Computed values

1. Al<sub>2</sub>Ge<sub>2</sub>O<sub>7</sub> in C2/c, electron carriers: r²SCAN with spin–orbit coupling highest power factor over relaxation time (300 K) 2.6 ×10¹⁰ W/(m K² s), highest power factor over relaxation time (600 K) 7.3 ×10¹⁰ W/(m K² s), highest power factor over relaxation time (900 K) 13 ×10¹⁰ W/(m K² s)
2. germanium(II) sulfide (GeS) in P2<sub>1</sub>/m, electron carriers: r²SCAN with spin–orbit coupling (remark: The undoped crystal's own electrons and holes change the coefficient by 10 μV/K or more up to 10¹⁹ per cm³ at 600 K and up to 10¹⁹ at 900 K, and the second set's often at heavier doping and lower temperature too. Those values hang on the gap, and on giving electrons and holes the same relaxation time. r2SCAN usually makes a gap too narrow. HSE06 gives these bands a gap of 0.47 eV) highest power factor over relaxation time (with a coefficient of at least 100 microvolt per K, 600 K) 7.7 ×10¹⁰ W/(m K² s), highest power factor over relaxation time (with a coefficient of at least 100 microvolt per K, 900 K) 17 ×10¹⁰ W/(m K² s)